Calculated properties

PBEsol on HSE06 geometries predicts that a Ti-on-Al substitution in wurtzite AlN (P6$_3$mc) (charge -1, spin 1, about C3v symmetry, nucleus: Al with 4 N at 1.85 to 1.92 Å, 2.93 Å from the atom with the most spin, mean of 3 alike) (remark: the isotropic part lacks core polarization) has a ²⁷Al isotropic hyperfine coupling constant of 9.97 MHz and a ²⁷Al anisotropic hyperfine constant b (A∥ = a + 2b) of 0.37 MHz.

HSE06 predicts that a Ga–O defect pair (Ga$_{\mathrm{Al}}$–O$_{\mathrm{i}}$) in corundum (Al$_2$O$_3$) (charge -1, spin 1/2, about C1 symmetry, nucleus: Al with 6 O at 1.83 to 2.05 Å, 1.85 Å from the atom with the most spin) (remark: this charge is never the stable one; the isotropic part lacks core polarization) has a ²⁷Al isotropic hyperfine coupling constant of -13.2 MHz and a ²⁷Al anisotropic hyperfine constant b (A∥ = a + 2b) of 0.78 MHz.